{"compound": "alpha-SnSe", "system": "+1.2% biaxial strain in the (100) plane", "method": "rev-vdW-DF2", "electron effective mass [electron masses]": 0.17}
{"compound": "Tl2CO3", "space_group": "C2/m", "method": "r2SCAN meta-GGA", "electron effective mass [electron masses]": 0.50}
{"compound": "ordered In0.4Al0.6P0.4As0.6", "space_group": "R3m", "system": "-1.5% biaxial strain in the (11-20) plane", "method": "GGA-PBEsol", "electron effective mass [electron masses]": 0.37}
{"compound": "ordered In0.5Ga0.5P0.5As0.5", "space_group": "Pmn2_1", "method": "GGA-PBE", "remark": "doubtful: the gap is so narrow that the bands may be inverted", "electron effective mass [electron masses]": 0.02}
{"compound": "ordered In0.5Ga0.25Al0.25N", "space_group": "P3m1", "system": "+1% biaxial strain in the (11-20) plane", "method": "GGA-PBE", "electron effective mass [electron masses]": 0.08}
{"compound": "WHfLi2O6", "space_group": "R3", "method": "GGA-PBE", "remark": "doubtful", "electron effective mass [electron masses]": 1.43}
{"compound": "ordered Ba0.5Sr0.5HfO3", "space_group": "Imm2", "system": "at 20 GPa", "method": "GLLB-SC", "electron effective mass [electron masses]": 0.65}
{"compound": "hexagonal YAlO3", "space_group": "P63/mmc", "method": "r2SCAN meta-GGA", "electron effective mass [electron masses]": 0.42}